* 4H-silicon carbide in P63mc, substitutional vanadium on the Si site next to F in an interstitial position, 4H polytype, charge +1, spin 1/2, on the quasi-cubic site of Si, about C1 symmetry, nucleus: C with 3 Si at 1.85 to 1.87 Å and 1 V at 1.96 Å, 1.96 Å from the atom with the most spin: PBEsol on HSE06 geometries ¹³C Fermi contact term a -8.42 MHz, ¹³C anisotropic hyperfine parameter b (A∥ = a + 2b) 1.69 MHz, net unpaired spin inside the atomic Voronoi polyhedron 0.003 electrons
* C in Fd-3m, As on C's site next to Be on C's site, charge 0, spin 1/2, about C3v symmetry, nucleus: C with 3 C at 1.52 Å and 1 As at 1.80 Å, 1.8 Å from the atom with the most spin, mean of 3 alike: r²SCAN on HSE06 geometries (remark: in a test radical the isotropic part was over 25% off the all-electron value) ¹³C Fermi contact term a 8.27 MHz, ¹³C anisotropic hyperfine parameter b (A∥ = a + 2b) 2.86 MHz